formula	symmetry	theory	magnetization M [μB/atom]
Ti2RuO6	P-421m	r²SCAN	0.00
Cs2SrHgBi2	Pmc21	r²SCAN	0.00
CoSb₂TiZn	Pmn2₁	r²SCAN+rVV10	0.00
Sb2S3	R-3m	r²SCAN+rVV10	0.00
InPtSi₂	P1̄	r²SCAN	0.00
AlCuN₂	I4̄2d	r²SCAN+rVV10	0.00
S₃Te₂	P1	r²SCAN+rVV10	0.00
cupric oxide (CuO)	P4₂/mmc	r²SCAN+U+rVV10	0.00